With r2SCAN+rVV10, we obtain for La2Se2S (Ibam) a centre of gravity of the occupied S 3p states with respect to the top of the valence band of -2.29 eV. With r2SCAN+U, we obtain for PuBaRbBr6 (P-31c, No. 163) a centre of gravity of the occupied Pu 5f states with respect to the top of the valence band of -0.56 eV, a bromine 4p occupation number per atom of 5.5 and a centre of gravity of the occupied Br 4p states with respect to the top of the valence band of -1.91 eV. Calculations on La2B2C3 (C2/m, No. 12) with r2SCAN meta-GGA yield a centre of gravity of the occupied C 2p states with respect to the top of the valence band of -2.86 eV. With r2SCAN meta-GGA, we obtain for HfCu2TeSeS (C2/m, No. 12) a centre of gravity of the occupied Te 5p states with respect to the top of the valence band of -3.76 eV, a selenium 4p occupation number per atom of 4.6, a centre of gravity of the occupied Se 4p states with respect to the top of the valence band of -3.86 eV, a sulfur 3p occupation number per atom of 4.7 and a centre of gravity of the occupied S 3p states with respect to the top of the valence band of -4.13 eV. With r2SCAN+rVV10, we obtain for MoRbCsSe4 (P21/m, No. 11) a centre of gravity of the occupied Se 4p states with respect to the top of the valence band of -1.76 eV. With r2SCAN+rVV10, we obtain for CdTl2Se4 (I-4, No. 82) a centre of gravity of the occupied Se 4p states with respect to the top of the valence band of -2.03 eV. Calculations on Al2HgTe3S (P1, No. 1) with r2SCAN+rVV10 yield a centre of gravity of the occupied Te 5p states with respect to the top of the valence band of -2.03 eV, a sulfur 3p occupation number per atom of 4.8 and a centre of gravity of the occupied S 3p states with respect to the top of the valence band of -2.93 eV. With r2SCAN+rVV10, we obtain for Tl3RbBr6 (P21/c, No. 14) a centre of gravity of the occupied Br 4p states with respect to the top of the valence band of -1.39 eV.